DFT results

compound	case	method	remark	thermodynamic energy threshold E_thr at 0 K [eV]
gas-phase dissociative ionization e⁻ + nPrOH → CH2CH2OH + CH3⁺ + 2 e⁻	parent molecule: 1-propanol	r²SCAN-D4//ωB97X-D3(BJ)	-	13.56
gas-phase dissociative electron attachment e⁻ + ZnH(OtBu) → ZnH + OtBu⁻	-	PBE0-D3(BJ)//ωB97X-D3(BJ)	not checked against measurements	1.96
gas-phase dissociative electron attachment e⁻ + ScCl2(OEt) → ScCl(OEt) + Cl⁻	-	PBE0-D3(BJ)//ωB97X-D3(BJ)	not checked against measurements	1.67
ionizing collision of an electron with a free CH2FI molecule producing CH2F + I⁺ + 2e	-	PBE0-D3(BJ)//ωB97X-D3(BJ)	-	12.61
gas-phase dissociative electron attachment e⁻ + Mo(OMe)4 → Mo(OMe)3⁻ + OCH3	-	B2GP-PLYP-D3(BJ)//ωB97X-D3(BJ)	not checked against measurements; a ground state's spin is unsure	2.93
the gas-phase dissociative electron attachment e⁻ + SbHCl2 → SbCl2⁻ + H	-	B2GP-PLYP-D3(BJ)//ωB97X-D3(BJ)	not checked against measurements; a ground state's spin is unsure	0.68
ionizing collision of an electron with a free ZrF2Cl2 molecule producing ZrF2Cl + Cl⁺ + 2e	-	PBE0-D3(BJ)//ωB97X-D3(BJ)	not checked against measurements	17.94
ionizing collision of an electron with a free LaI2(OH) molecule producing LaI(OH) + I⁺ + 2e	-	PBE0-D3(BJ)//ωB97X-D3(BJ)	not checked against measurements; includes a large, rough spin-orbit shift	14.26
gas-phase dissociative electron attachment e⁻ + HfCl(NMe2) → Hf(NMe2) + Cl⁻	-	r²SCAN-D4//ωB97X-D3(BJ)	not checked against measurements; the spin-orbit correction may lower a closed shell slightly too much	1.77
electron-impact ion-pair formation from gas-phase MoClBr4 giving MoBr4⁺ and Cl⁻	-	PBE0-D3(BJ)//ωB97X-D3(BJ)	not checked against measurements	6.73
reaction SiFBr3(g) + e⁻ → SiBr3⁺(g) + F(g) + 2e⁻	-	r²SCAN-D4//ωB97X-D3(BJ)	not checked against measurements	13.93
reaction WSCl(g) + e⁻ → WCl⁺(g) + S(g) + 2e⁻	-	r²SCAN-D4//ωB97X-D3(BJ)	not checked against measurements	13.64
the gas-phase ion-pair formation e⁻ + Ru(CO)4(NMe3) → Ru(CO)4⁻ + NMe3⁺ + e⁻	-	ωB97M-V//ωB97X-D3(BJ)	not checked against measurements	7.08
gas-phase dissociative electron attachment e⁻ + ZnEt(OSiH3) → ZnEt + SiH3O⁻	-	ωB97M-V//ωB97X-D3(BJ)	not checked against measurements	1.44
gas-phase dissociative ionization e⁻ + SiH2(iPr) → SiH(iPr) + H⁺ + 2 e⁻	-	CCSD(T)//ωB97X-D3(BJ)	not checked against measurements	16.48
electron-induced fragmentation of gas-phase BaBr into Br⁺, a neutral barium atom and 2 outgoing electrons	-	r²SCAN-D4//ωB97X-D3(BJ)	not checked against measurements	16.27
gas-phase dissociative ionization e⁻ + SnMe(OH) → SnMe + OH⁺ + 2 e⁻	-	r²SCAN-D4//ωB97X-D3(BJ)	not checked against measurements	16.88
the gas-phase dissociative ionization e⁻ + SiH(OEt) → Si(OEt)⁺ + H + 2 e⁻	-	B2GP-PLYP-D3(BJ)//ωB97X-D3(BJ)	not checked against measurements	9.11
gas-phase ion-pair formation e⁻ + P(OMe)3 → P(OMe)2⁺ + OCH3⁻ + e⁻	-	B2GP-PLYP-D3(BJ)//ωB97X-D3(BJ)	not checked against measurements	8.80
reaction AsOBr3(g) + e⁻ → AsBr3⁺(g) + O(g) + 2e⁻	-	PBE0-D3(BJ)//ωB97X-D3(BJ)	not checked against measurements	12.55
appearance of Ge⁺ from gas-phase GeS under electron impact (co-products: S + 2 e⁻)	-	PBE0-D3(BJ)//ωB97X-D3(BJ)	not checked against measurements	13.38
gas-phase dissociative ionization e⁻ + SnCl3(NEt2) → SnCl2(NEt2)⁺ (as loosely held pieces) + Cl + 2 e⁻	-	ωB97M-V//ωB97X-D3(BJ)	not checked against measurements	9.33
the gas-phase dissociative electron attachment e⁻ + BH2(NHMe) → BH(NHMe)⁻ + H	-	B2GP-PLYP-D3(BJ)//ωB97X-D3(BJ)	not checked against measurements	4.60
the gas-phase ion-pair formation e⁻ + BCl2(NHtBu) → BCl(NHtBu)⁺ + Cl⁻ + e⁻	-	r²SCAN-D4//ωB97X-D3(BJ)	not checked against measurements	7.74